First-principles data

| Formula | Space group | System | Functional | Remark | Result |
|---|---|---|---|---|---|
| ZnCdTe2 | P-4m2 | +1.5% uniaxial strain along [110] | RS-DDH | - | calculated energy band gap 1.5 eV |
| GeCl3 | No. 148 | 3 GPa | rev-vdW-DF2 | - | lowest photon energy hν with α ≥ 10 μm⁻¹ 3.368 eV; reflectance R at λ = 589 nm 13.42 %; refractive index n (λ = 589 nm) 2.156; extinction coefficient at 589 nm 0.000; refractive index n (λ = 193 nm) 2.408; extinction coefficient at 193 nm 0.736 |
| NbCrPt14 intermetallic | No. 2 | - | DFT-r2SCAN | - | average DOS within approximately ±0.4 eV of the Fermi level 0.987 states/eV per atom; spin polarisation in the vicinity of the Fermi level 16.47 %; maximum site-projected spin moment 3.055 μB |
| Be2Hg3SSe4 | No. 160 | - | DFT-r2SCAN | doubtful: the gap is so narrow that the bands may be inverted | orientationally averaged effective hole mass (harmonic average) 0.107 m_0 |